First-principles data

Mg5SSe4 in Immm / AK13 / average electronic part of the relative permittivity 4.927 / long-wavelength index of refraction (isotropic average) 2.220
SbCrO$_3$ in No. 161 / SOGGA11 / maximum local spin moment 2.652 μB
NaLi3Be2TeS3 in Cm / HISS / CBM effective mass 0.75 mₑ
ZrCuIn in F-43m / HSEsol (remark: without LO-TO splitting) / ω$_{max}$(Γ) 222 cm^-1
TiNb2 in I4/mmm / vdW-DF3-opt2 / volume 17 Å^3/atom
Li2Pd3Zn in P4/mmm / AM05 / D(E) averaged from about 0.2 eV below to about 0.2 eV above E$_F$ 0.198 states/eV per atom
CdHg$_2$Zn$_2$Se$_5$ in No. 160, +3.6% (0001) biaxial strain, out-of-plane dimension fixed / PBEsol (remark: without LO-TO splitting) / ω$_{max}$(Γ) 205 cm^-1
Mg3Hg2ZnS6 in P3m1 / PBEsol (remark: doubtful) / average electronic part of the relative permittivity 6.294 / long-wavelength index of refraction (isotropic average) 2.509